[r²SCAN+rVV10] KHf2S4 (space group P2/m): average Bader volume of K = 21.2 Å³, average Bader volume of Hf = 12.5 Å³, average Bader volume of S = 29.4 Å³
[r²SCAN] La2FeCo3 (space group Cm): average Bader volume of La = 20.1 Å³, average Bader volume of Fe = 14.9 Å³, average Bader volume of Co = 15.9 Å³